First-principles data

| Formula | Space group | System | Method | Remark | Result |
|---|---|---|---|---|---|
| NiAl | Pm-3m | free-standing 0.72 nm thick (100) film, 5 atomic layers, both faces Al-terminated, with 6.1 N atoms/nm² adsorbed in an ordered layer on the top face, in a competing spin state with moments of up to 0.13 μB that sum to 0.22 μB | r2SCAN | - | E − E(nonmagnetic) per 11-atom cell -0.002 eV |
| Si vacancy near the HfSiO4/Si(001) interface | - | 4-fold Si-coordinated site in Si, 1.8 Å away from interface 1, where the upper Si(001) face meets HfSiO4 | r2SCAN | one site in one model; a metastable level in HSE06; a nearby site is lower; a lower state of another sort isn't counted; the defect moves or rebonds away from this site; includes a wider rearrangement of the stack; its rebonding leaves an atom further out short of a bond; not converged with the cell's size; the same calculation in HSE06 missed its lab check | 0/-1 CTL with respect to the VBM of Si 0.47 eV |
| reaction SiH2I2* → SiHI2* + H* on Si-terminated IrSi(011) (axes b < a < c) precovered with 4.4 PF3 per nm² | - | in-plane cell area 1.57 nm² | r2SCAN+rVV10//rev-vdW-DF2 | the same calculation in rev-vdW-DF2 missed its lab check on clean surfaces' barriers; the barrier may be too low, as DFT didn't follow the whole path | forward barrier Ea,fwd, referenced to the adsorbed reactant 1.39 eV; energy of the activated complex relative to the reactant in the gas phase 0.97 eV |
| WH(O)Cl3 + H2 → WH2(O)Cl2 + HCl (gas-phase protonolysis) | - | - | PBE0-D3(BJ)//ωB97X-D3(BJ) (ωB97X-V for some structures) | the same calculation in ωB97M-V missed its lab check on activation energies | ΔH‡(298 K) relative to separated reactants on the singlet surface 103.2 kJ/mol |
| Mo | Im-3m | Si-Cl pair (Si on Mo's site and Cl on Mo's site), 108-site supercell, 3.01 Å apart, on lattice sites 3.15 Å apart, sharing 4 host neighbours | r2SCAN | this method missed its lab check on indium's pairs in Cu and Ag; may not be converged with the k-mesh | pair binding energy (positive when binding is favorable) -0.064 eV |
| aqueous ligand substitution [WO2(C2HO4)(C2O4)(H2O)]⁻ + C2H2O4 → [WO(C2HO4)(C2O4)2(H2O)]⁻ + H2O | - | ligand, in any protonation state: oxalate | PBE0-D3(BJ)/SMD//B3LYP-D4 with 12 explicit outer waters | not checked against measurements, and ωB97M-V/SMD's mean absolute error on binding constants is 2.5 log units; a species may have a lower form | log_10 K (25 °C) -0.6 |
| hydroxyl-covered monoclinic HfO2(-111) with OH densities of 2.3 nm⁻² (terminal) and 2.3 nm⁻² (bridging) | - | Hf atom (in C8H18HfO2; bonded to 2 O, and to 3 O of the surface) of the adsorbed product of the step O-H* + O-Hf(OtBu)3* → (O)2Hf(OtBu)2* + tBuOH (earlier: Hf(OtBu)4 binds at O-H and loses OtBu as tBuOH), surface coverage 0.76 nm⁻² | r2SCAN ΔSCF on r2SCAN+rVV10 geometries | its lab check passed, but had no case like this; its calibration, in a metal, may not carry over; the product may have lower forms; less sure for a transition metal in a compound | Hf 4f7/2 binding energy (referenced to the vacuum level of the adsorbate-free surface, calibrated to one measured line) 21.00 eV |
| polar orthorhombic (Pca21) Hf0.5Zr0.5O2 with N on 3.12% of the anion sites and F on 3.12% of the anion sites | - | stress-free, one quasi-random Hf16Zr16O60N2F2 cell, uniform polarization reversal with oxygen crossing the cation planes, through Pbcm | r2SCAN+rVV10 | not checked against measurements | polarization switching barrier 150.3 meV per formula unit; E_reversed − E_initial (dopants fixed in place) 11.2 meV per formula unit; spontaneous polarization Ps (half the switched charge along c) 66.4 μC cm⁻² |
| InP (indium phosphide) | F-43m | Si substituting for P at the In core of the Lomer edge dislocation, Burgers vector 1/2⟨110⟩, line along ⟨110⟩, glide plane (001), core structure: 5/7 ring, one defect per 16.7 Å of line | HSE06 on r2SCAN geometries | the same calculation in r2SCAN missed its lab check in Si; the core shifts or is rebuilt, so it depends on the defects' spacing; the crystal between the cell's cores is strongly sheared | segregation energy to the dislocation for charge state 0, sign chosen so that positive means attraction 1.15 eV |
| bare ZrN(100) following bromine adsorption, 1.2 × 10¹⁴ cm⁻² Br added | - | reaction 1/2 Br2(g) → Br(surface), surface area of 0.84 nm² per cell | rev-vdW-DF2//r2SCAN+rVV10 | not checked against measurements | coverage-averaged reaction energy, 0 → this coverage -2.84 eV |
| a bilayer of ZrSSe (Se-Zr-S from the bottom) on SnS2 sliding from AbC AbC to AbC BcA stacking | - | sites lettered from the bottom, anions in capitals, strained to a common lattice | HSE06-D3(BJ) on r2SCAN+rVV10 geometries | not checked against measurements | change in the potential step ΔV = V(vacuum above) − V(vacuum below) 42.8 mV; 2D switchable OOP polarization (half the absolute change in dipole moment per area) 0.189 pC/m |
| the aqueous oxidation of the Ge-Si bond of GeH(OH)2-SiH3 (a cluster model of SiGe) by H2O2 | - | 3 further explicit waters, etchant at 1 mol/L, multistep oxidation | ωB97M-V/SMD//B3LYP-D4 | this method missed its lab check; the change with temperature is unreliable; ωB97M-V's barriers for Ge and SiGe are far above those from measured etch rates | common logarithm of the transition-state theory (TST) rate per bond per second in 1 molar etchant at 80 °C -0.7 |